Computed values

compound & symmetry & system & theory & result \\
\hline
cubic ordered Mg$_{0.25}$Zn$_{0.75}$Se & P-43m & substitutional beryllium impurity at the magnesium site (Be$_{Mg}$), an ordered alloy & DFT-r2SCAN & Bader charge of the Be atom in charge state 0 1.64 e \\
wurtzite cadmium selenide & P6$_{3}$mc & substitutional beryllium impurity at the cadmium site (Be$_{Cd}$) & r2SCAN+rVV10 & Bader charge of the Be atom in charge state 0 1.64 e \\
cubic ordered Ga$_{0.75}$Al$_{0.25}$P & P-43m & substitutional beryllium impurity at the aluminum site (Be$_{Al}$), an ordered alloy & DFT-r2SCAN & Bader charge of the Be atom in charge state -1 1.61 e \\